First-principles data

compound & symmetry & case & method & remark & result \\
\hline
anatase (titanium(IV) oxide) & - & Co_Ti defect, net magnetization 1 μB (q = 0), 2 μB (q = -1), metastable geometry for q = -1 & HSE & the same atoms are lower as another defect; a lower electronic state was found; the host also self-traps holes; such barriers missed their lab check, and real ones can be far lower & classical capture barrier from the configuration-coordinate curves (hole capture at charge -1) 0.05 eV; Marcus capture barrier (hole capture at charge -1) 0.04 eV \\
monoclinic ZrO2 & P21/c & Bi on Zr's site, net spin 0 μB at charge +1 and 1 μB at charge 0 & HISS & one charge is never the lowest (negative U); from an extrapolated curve; such barriers missed their lab check, and real ones can be far lower & classical capture barrier from the configuration-coordinate curves (electron capture at charge +1) 0.93 eV \\
wurtzite gallium mononitride & P63mc, no. 186 & F_i–Li_Ga, spin-polarized, total moment 1 μB at charge state -2 and 0 μB at charge state -3 & r²SCAN & the pair isn't bound at some charges; the carrier changes its orbital on the way; from an extrapolated curve; such barriers missed their lab check, and real ones can be far lower & classical capture barrier from the configuration-coordinate curves (hole capture at charge -3) 0.50 eV \\
4H-carborundum & P63mc, no. 186 & P_C–As_Si, hexagonal C site plus cubic (k) Si site, M(q = +1) = 1 μ_B, M(q = 0) = 0 μ_B & r²SCAN & one charge is never the lowest (negative U); the same atoms are lower as another defect; from an extrapolated curve; such barriers missed their lab check, and real ones can be far lower & classical capture barrier from the configuration-coordinate curves (electron capture at charge +1) 0.00 eV \\
α-quartz silicon(IV) oxide & P3221, no. 154 & Li_i–C_O, net magnetization 1 μB (q = +2), 2 μB (q = +1), metastable geometry for q = +2 & HSE & one charge is never the lowest (negative U); it has rearranged away from the named sites; the pair isn't bound at some charges; one vibration describes it poorly; such barriers missed their lab check, and real ones can be far lower & classical capture barrier from the configuration-coordinate curves (hole capture at charge +1) 0.23 eV; Marcus capture barrier (hole capture at charge +1) 0.05 eV \\
monoclinic indium gallium zinc oxide (InGaZnO4) & P2/m, no. 10 & O_i–Hf_In, cation-ordered structure, In site coordinated by 6 O, average distance 2.19 Å, total magnetic moment 1 μB for q = +2 and 0 μB for q = +1 & HISS & such barriers missed their lab check, and real ones can be far lower & classical capture barrier from the configuration-coordinate curves (electron capture at charge +2) 0.27 eV; Marcus capture barrier (electron capture at charge +2) 0.34 eV; classical capture barrier from the configuration-coordinate curves (hole capture at charge +1) 0.05 eV; Marcus capture barrier (hole capture at charge +1) 0.06 eV \\
beta-gallia & - & O_i–H_i, spin-polarized, total moment 1 μB at charge state +2 and 0 μB at charge state +1 & HSE & the pair isn't bound at some charges; such barriers missed their lab check, and real ones can be far lower & classical capture barrier from the configuration-coordinate curves (electron capture at charge +2) 0.34 eV \\
diamond cubic elemental silicon & Fd-3m, no. 227 & O_i–S_Si, net magnetization 1 μB (q = +1), 0 μB (q = 0), metastable geometry for q = 0 & HISS & such barriers missed their lab check, and real ones can be far lower & classical capture barrier from the configuration-coordinate curves (electron capture at charge +1) 0.03 eV; Marcus capture barrier (electron capture at charge +1) 0.00 eV \\
monoclinic hafnium dioxide & P21/c, no. 14 & W_i defect, spin-polarized, total moment 1 μB at charge state +1 and 0 μB at charge state 0 & HSE & the spin is unsure; such barriers missed their lab check, and real ones can be far lower & classical capture barrier from the configuration-coordinate curves (electron capture at charge +1) 0.07 eV; Marcus capture barrier (electron capture at charge +1) 0.05 eV \\
hafnium zirconate (HfZrO4) & Pc, no. 7 & Ta_Hf defect, spin-polarized, total moment 2 μB at charge state -1 and 1 μB at charge state -2 & r²SCAN & one charge is never the lowest (negative U); from an extrapolated curve; such barriers missed their lab check, and real ones can be far lower & classical capture barrier from the configuration-coordinate curves (electron capture at charge -1) 0.55 eV; Marcus capture barrier (electron capture at charge -1) 0.35 eV \\
zincblende gallium monoarsenide & F-43m, no. 216 & Mo_i defect, spin-polarized, total moment 1 μB at charge state +1 and 0 μB at charge state 0 & HSE & such barriers missed their lab check, and real ones can be far lower & classical capture barrier from the configuration-coordinate curves (electron capture at charge +1) 0.27 eV; Marcus capture barrier (electron capture at charge +1) 0.16 eV; Marcus capture barrier (hole capture at charge 0) 0.74 eV \\
tetragonal rutile tin(IV) oxide & - & C_O defect, net magnetization 1 μB (q = +5), 0 μB (q = +4), metastable geometry for q = +5 & HISS & it has rearranged away from the named sites; one charge is never the lowest (negative U); the same atoms are lower as another defect; a lower electronic state was found; an unsure charge correction; such barriers missed their lab check, and real ones can be far lower & classical capture barrier from the configuration-coordinate curves (hole capture at charge +4) 0.07 eV; Marcus capture barrier (hole capture at charge +4) 0.03 eV \\
zincite (zinc monoxide) & - & Sb_Zn defect, net magnetization 0 μB (q = +3), 1 μB (q = +2), metastable geometry for q = +2 & HSE & one charge is never the lowest (negative U); from an extrapolated curve; such barriers missed their lab check, and real ones can be far lower & classical capture barrier from the configuration-coordinate curves (electron capture at charge +3) 0.00 eV; Marcus capture barrier (electron capture at charge +3) 0.00 eV; Marcus capture barrier (hole capture at charge +2) 0.28 eV \\
HfSiO4 & I41/amd & Co on Hf's site, net spin 6 μB at charge +1 and 5 μB at charge 0 & HISS & the same atoms are lower as another defect; the spin is unsure; from an extrapolated curve; such barriers missed their lab check, and real ones can be far lower & classical capture barrier from the configuration-coordinate curves (hole capture at charge 0) 0.05 eV; Marcus capture barrier (hole capture at charge 0) 0.05 eV \\
α-aluminium oxide & R-3c, no. 167 & v_O–N_O, spin-polarized, total moment 1 μB at charge state 0 and 0 μB at charge state -1 & HSE & such barriers missed their lab check, and real ones can be far lower & classical capture barrier from the configuration-coordinate curves (electron capture at charge 0) 0.69 eV; Marcus capture barrier (electron capture at charge 0) 0.52 eV; Marcus capture barrier (hole capture at charge -1) 1.41 eV \\
diamond-cubic Ge & Fd-3m & Bi on Ge's site next to P on Ge's site, net spin 0 μB at charge +2 and 1 μB at charge +1 & DD-r2SCAN & one charge is never the lowest (negative U); the pair isn't bound at some charges; such barriers missed their lab check, and real ones can be far lower & classical capture barrier from the configuration-coordinate curves (hole capture at charge +1) 0.00 eV \\